Calculated properties

When Ga₂NiFe₅ (space group I4/mmm) (-3% (100) biaxial strain) is calculated with DFT (PBEsol), the DOS near EF (about ±0.2 eV) is 0.815 states/eV per atom, the near-EF spin polarization is -22.18 %, the highest spin magnetic moment among all atomic sites is 2.279 μB, the strain energy per atom is 27.71 meV per atom and the avg. in-plane stress (+ = tension) is -13.12 GPa. When Al₂GaN₂P (space group Cm) (+1.2% (100) biaxial strain) is calculated with MS0, the volume per atom is 13.7 Å³ per atom. We ran DFT-LDA on Sr3SnSe4 (space group Cmmm) and found that its calculated Eg (direct) is 1.775 eV. We ran vdW-DF2 on GaO (gallium monoxide) (space group Imm2) and found that its volume per atom is 16.9 Å³ per atom. When FeIn₂Cu₃S₆ (space group C2) is calculated with mBEEF (remark: not the ground state; doubtful: it includes the strain energy of another functional's geometry), the ΔEf is -0.50 eV atom⁻¹. When Nb₄CN (space group I4̄m2) is calculated with HSE06 hybrid DFT, the DOS near EF (about ±0.2 eV) is 0.607 states/eV per atom. When SnAu₂Ba₂ (space group Immm) (+1.5% (100) biaxial strain) is calculated with DFT (PBEsol), the volume per atom is 29.5 Å³ per atom. When ZnAgMg₆ (space group I4/mmm) is calculated with PET-OMat-S (machine-learned potential), the Voigt–Reuss–Hill shear modulus is 19.04 GPa, the E_Hill is 49.37 GPa, the elastic modulus C11 is 77.16 GPa, the elastic modulus C12 is 13.46 GPa, the elastic modulus C13 is 35.88 GPa and the elastic modulus C33 is 43.32 GPa.